Within SevenNet-0 (machine-learned potential), the (11-20) surface of Mn4NiAuN2 (P-6m2) (7.0 Å film) is found to have a surface energy per unit area of 1.00 J/m^2. The (010) face of tungsten boride (W2B3) (Imm2, orthorhombic) (12.3-Å-thick slab) was studied in r2SCAN+SOC (remark: doubtful: it includes the strain energy of another functional's geometry), where its surface energy per unit area equals 3.49 J/m^2. The (110) face of beryllium osmium silicide (BeOsSi) (I4mm, tetragonal) (10.5-Å-thick slab) was studied in DFT (PBEsol), where its surface energy per unit area equals 2.45 J/m^2. Within BEEF-vdW, the (10-11) face of Rh-Pt-Pd compound RhPt3Pd3 (R-3, rhombohedral) (11.4-Å-thick slab) (remark: doubtful: it includes the strain energy of another functional's geometry) is found to have a surface energy per unit area of 1.97 J/m^2. The (11-20) face of lanthanum iridium germanide (LaIrGe) (P6_3/mmc, hexagonal) (4.3-Å-thick slab) was studied in DFT (r2SCAN), where its surface energy per unit area equals 1.14 J/m^2. Within DFT (r2SCAN), the (101) surface of Hf5Fe4Pd (P4/mmm) (12.1 Å film) is found to have a surface energy per unit area of 2.75 J/m^2. The (110) surface of TaPt8 (I4/mmm) (17.7 Å film) was studied in r2SCAN+SOC (remark: doubtful: it includes the strain energy of another functional's geometry), where its surface energy per unit area equals 1.88 J/m^2. The (100) face of strontium scandium antimonide (SrScSb) (P4/nmm, tetragonal) (4.5-Å-thick slab) was studied in DFT (PBEsol), where its surface energy per unit area equals 0.82 J/m^2.